DFT results

Compound; Space group; Method; Result
Ta3ScMg2N6; C2/m; r2SCAN; "nearest neighbours (Ta–N) 2.12 Å; nearest neighbours (Mg–N) 2.19 Å; nearest neighbours (Sc–N) 2.21 Å"
FrLaHgTe3; Cmcm; r2SCAN+rVV10; "nearest neighbours (Hg–Te) 2.81 Å; nearest neighbours (La–Te) 3.22 Å; nearest neighbours (Fr–Te) 3.88 Å"
Au3Mg2Ca3; P63/mcm; r2SCAN; "nearest neighbours (Ca–Au) 2.89 Å; nearest neighbours (Mg–Mg) 2.99 Å"
SnGa2Pd8; Immm; r2SCAN; "nearest neighbours (Pd–Ga) 2.57 Å; nearest neighbours (Pd–Pd) 2.73 Å; nearest neighbours (Pd–Sn) 2.73 Å"
Pd5Co; Cmmm; r2SCAN; "nearest neighbours (Co–Pd) 2.69 Å; nearest neighbours (Pd–Pd) 2.70 Å"
HoFe2Ge2; I4/mmm; r2SCAN; "nearest neighbours (Fe–Ge) 2.45 Å; nearest neighbours (Ho–Ge) 3.02 Å"
Au3CuLa2; Pmm2; r2SCAN; "nearest neighbours (Cu–Au) 2.57 Å; nearest neighbours (Au–Au) 2.78 Å; nearest neighbours (La–Au) 3.18 Å; nearest neighbours (La–Cu) 3.24 Å"
Zr2CoSi; P21/m; r2SCAN; "nearest neighbours (Co–Si) 2.40 Å; nearest neighbours (Zr–Co) 2.65 Å"
Sc2Zn3In3; Pm; r2SCAN; "nearest neighbours (Zn–Zn) 2.82 Å; nearest neighbours (Sc–Zn) 2.86 Å; nearest neighbours (Zn–In) 2.93 Å"
TiZr3In3Se8; R-3m; r2SCAN+rVV10; "nearest neighbours (Ti–Se) 2.66 Å; nearest neighbours (Zr–Se) 2.70 Å; nearest neighbours (In–Se) 3.14 Å"
Co3MnN4; I-42m; r2SCAN; "nearest neighbours (Mn–N) 1.80 Å; nearest neighbours (Co–N) 1.88 Å"
TlCsTe; C2/m; r2SCAN+rVV10; "nearest neighbours (Tl–Te) 3.15 Å; nearest neighbours (Cs–Te) 3.77 Å"
niobium iron antimonide half-Heusler; -; r2SCAN; "nearest neighbours (Fe–Sb) 2.57 Å; nearest neighbours (Nb–Fe) 2.57 Å"
Ta2V3W; R-3m; r2SCAN; "nearest neighbours (V–V) 2.54 Å; nearest neighbours (V–W) 2.55 Å; nearest neighbours (Ta–W) 2.98 Å"
PuNp3Tl3Se8; R-3m; r2SCAN+rVV10; "nearest neighbours (Np–Se) 2.90 Å; nearest neighbours (Pu–Se) 2.91 Å; nearest neighbours (Tl–Se) 3.30 Å"
tetragonal SnTiO3; -; r2SCAN; "nearest neighbours (Ti–O) 1.71 Å; nearest neighbours (Sn–O) 2.34 Å"
AlNa3Se3; P21/c; r2SCAN+rVV10; "nearest neighbours (Al–Se) 2.34 Å; nearest neighbours (Na–Se) 2.86 Å"
CuRh9W2; P4/mmm; r2SCAN; "nearest neighbours (W–Rh) 2.61 Å; nearest neighbours (Rh–Rh) 2.68 Å; nearest neighbours (Rh–Cu) 2.70 Å"
In3Pt2Ba3; Cmcm; r2SCAN; "nearest neighbours (Pt–In) 2.77 Å; nearest neighbours (Ba–In) 3.40 Å; nearest neighbours (Ba–Pt) 3.42 Å"
KBr4; P-1; r2SCAN+rVV10; "nearest neighbours (Br–Br) 2.45 Å; nearest neighbours (K–Br) 3.24 Å"
Mg2NaK3F9; P-3m1; r2SCAN; "nearest neighbours (Mg–F) 1.96 Å; nearest neighbours (Na–F) 2.19 Å; nearest neighbours (K–F) 2.87 Å"
AgSc8Te3; Pm; r2SCAN; "nearest neighbours (Sc–Ag) 2.82 Å; nearest neighbours (Sc–Te) 2.86 Å"
Pd8Ge2S; C2/m; r2SCAN; "nearest neighbours (Pd–Ge) 2.40 Å; nearest neighbours (Pd–S) 2.46 Å"
Na3Eu(CO3)3; Ama2; r2SCAN; "nearest neighbours (C–O) 1.27 Å; nearest neighbours (Na–O) 2.27 Å; nearest neighbours (Eu–O) 2.41 Å"